compound & symmetry & theory & remark & ΔH$_f$ [eV per atom] \\
\hline
CaGe$_2$S$_3$ & #139 & PBEsol & - & -0.9 \\
CoNi$_2$Al & #123 & AM05 & doubtful: it includes the strain energy of another functional's geometry & -0.3 \\